DFT results

PBEsol ΔSCF on r2SCAN+rVV10 geometries run on dehydrated a-SiO2 (strained, exposed Si sites, 1.4 free OH nm⁻²), N atom (bonded to 2 C and Si; one of 2 alike) of intact adsorbed SiH(NMe2)3, adsorption density 0.69 nm⁻² (remark: its lab check passed, but had no case like this; one small patch, and a learned potential made the glass; the surface is metastable, as it has a lower form; at best metastable, as a reacted form is lower) finished: N 1s BE (vs. E_vac of the adsorbate-free surface, one-point calibration to experiment) = 404.81 eV
HSE06 ΔSCF on r2SCAN+rVV10 geometries run on β-Si3N4(0001) with 6.0 OH and 6.0 NH per nm², N atom (in C11H24N3Zr; bonded to H, 2 C and Zr) of reacted ZrCp(NMe2)3 (turned into C11H24N3Zr (with H from the slab, on O)), coverage 0.67 per nm² (remark: its lab check passed, but had no case like this; the surface is metastable, as it has a lower form; other products may be lower) finished: N 1s BE (vs. E_vac of the adsorbate-free surface, one-point calibration to experiment) = 405.19 eV, N 1s BE shift from the substrate signal = 2.29 eV